formula, case, theory, remark, standard Gibbs energy difference (products − reactants) at 25 °C [kJ mol⁻¹]
"aqueous conversion of [Al(C4H5O6)(H2O)4]²⁺ (octahedral, singlet, ligand bound by 1 alcohol OH and 1 carboxyl O, protonated at alcohol O, carboxyl O and coordinated alcohol O) to [Al(C4H5O6)(H2O)5]²⁺ (octahedral, singlet, ligand bound by 1 carboxyl O, protonated at alcohol O ×2 and carboxyl O)", "balanced by liquid water; ligand, in any protonation state: L-tartrate", LC-ωPBE-D3(BJ)/SMD//B3LYP-D4 with no outer waters, not checked against measurements, 1.9
"aqueous conversion of [WO2(C3H2O4)(OH)(H2O)]⁻ (distorted octahedral, singlet, ligand bound by 2 carboxyl O) to [WO2(C3H3O4)(OH)2(H2O)]⁻ (octahedral, singlet, ligand bound by 1 carboxyl O, protonated at carboxyl O)", "balanced by liquid water; ligand, in any protonation state: malonate", r2SCAN-D4/SMD//B3LYP-D4 with no outer waters, not checked against measurements, 7.9